Simulation summary

According to r²SCAN, rhombohedral V5Co8 in R-3m, no. 166 has a resistivity times mean free path along worst axis of 43.1 ×10⁻¹⁶ Ω m² and a spin polarisation of current of 31 %.
At the r²SCAN level, orthorhombic BaNi2In5 in Immm, no. 71 shows a resistivity times mean free path along worst axis of 27.4 ×10⁻¹⁶ Ω m².
According to r²SCAN, Y2Au5Zn5 in Pmmm has a resistivity times mean free path along worst axis of 19.5 ×10⁻¹⁶ Ω m².
According to r²SCAN, monoclinic Ta3Te4 in C2/m, no. 12 has a resistivity times mean free path along worst axis of 44.7 ×10⁻¹⁶ Ω m².
According to r²SCAN, tetragonal Ag8Zn in I4/mmm, no. 139 has a resistivity times mean free path along worst axis of 10.2 ×10⁻¹⁶ Ω m².
According to r²SCAN, tetragonal Ba2Pt3AuSn4 in P-4m2, no. 115 has a resistivity times mean free path along worst axis of 37.6 ×10⁻¹⁶ Ω m².
At the r²SCAN level, Zr2Rh3In in P-3m1 shows a resistivity times mean free path along worst axis of 15.4 ×10⁻¹⁶ Ω m².
At the r²SCAN level, tetragonal VCoGa5 in P4/mmm, no. 123 shows a resistivity times mean free path along worst axis of 26.9 ×10⁻¹⁶ Ω m².
At the r²SCAN level, La8SnGe5 in I-4 shows a resistivity times mean free path along worst axis of 894 ×10⁻¹⁶ Ω m².
At the r²SCAN level, Sc3RhSi3 in C2/m shows a resistivity times mean free path along worst axis of 29.2 ×10⁻¹⁶ Ω m².
According to r²SCAN, TaVSi in P-62m has a resistivity times mean free path along worst axis of 53.9 ×10⁻¹⁶ Ω m² and a spin polarisation of current of -5 %.
According to r²SCAN, Sc4W2Si3C3 in C2/c has a resistivity times mean free path along worst axis of 39.8 ×10⁻¹⁶ Ω m².
According to r²SCAN, Tl2F5 in C2/c has a resistivity times mean free path along worst axis of 34.1 ×10⁻¹⁶ Ω m².
According to r²SCAN, rhombohedral Li8CdGa2 in R-3m, no. 166 has a resistivity times mean free path along worst axis of 13.2 ×10⁻¹⁶ Ω m².
According to r²SCAN, AgGa2 in P4/mmm has a resistivity times mean free path along worst axis of 10.8 ×10⁻¹⁶ Ω m².
At the r²SCAN level, hexagonal SrCu2Ga3 in P6/mmm, no. 191 shows a resistivity times mean free path along worst axis of 13.3 ×10⁻¹⁶ Ω m².
According to r²SCAN, monoclinic Ca3Cu3Ge in C2/m, no. 12 has a resistivity times mean free path along worst axis of 59.5 ×10⁻¹⁶ Ω m².
At the r²SCAN level, orthorhombic LaNiSn in Pnma, no. 62 shows a resistivity times mean free path along worst axis of 31.8 ×10⁻¹⁶ Ω m².
According to r²SCAN, monoclinic PdSeS in C2/m, no. 12 has a resistivity times mean free path along worst axis of 538 ×10⁻¹⁶ Ω m².
At the r2SCAN+rVV10 level, rhombohedral HgSn2As2 in R-3m, no. 166 shows a resistivity times mean free path along worst axis of 24.7 ×10⁻¹⁶ Ω m².
At the r²SCAN level, Ni12AlGe3 in P4/mmm shows a resistivity times mean free path along worst axis of 38.1 ×10⁻¹⁶ Ω m² and a spin polarisation of current of 27 %.
According to r²SCAN, Zr6CoRh in I4/mmm has a resistivity times mean free path along worst axis of 22.4 ×10⁻¹⁶ Ω m² and a spin polarisation of current of -9 %.
According to r²SCAN, rhombohedral Ca3PdCu8 in R3m, no. 160 has a resistivity times mean free path along worst axis of 21.1 ×10⁻¹⁶ Ω m².
According to r²SCAN, orthorhombic Sc4AlSnN in Cmcm, no. 63 has a resistivity times mean free path along worst axis of 279 ×10⁻¹⁶ Ω m².